compound & space group & system & theory & result \\
\hline
Ba$_{4}$HfZrTi$_{2}$O$_{12}$ & Amm2 & under biaxial strain of -2% in the (100) plane & PET-OMat-S (machine-learned potential) & strain energy per atom 9.692 meV per atom; mean in-plane stress σ$_{∥}$ (positive = tensile) -5.748 GPa \\
WHfSi$_{2}$O$_{8}$ & Imm2 & +2% (001) biaxial strain, out-of-plane dimension fixed & DFT (PBEsol) & strain energy per atom 11.74 meV per atom; mean in-plane stress σ$_{∥}$ (positive = tensile) 9.633 GPa \\
zinc-blende ZnSe & F-43m & +3% biaxial strain in the (111) plane, other dimensions held & DFT (PBE) & strain energy per atom 16.18 meV per atom; mean in-plane stress σ$_{∥}$ (positive = tensile) 3.573 GPa \\
C15b MgCu$_{4}$Sn & - & +1.5% uniaxial strain parallel to [110] & PET-OMAD-S (machine-learned potential) & strain energy per atom 1.326 meV per atom; tension-positive uniaxial stress 1.964 GPa \\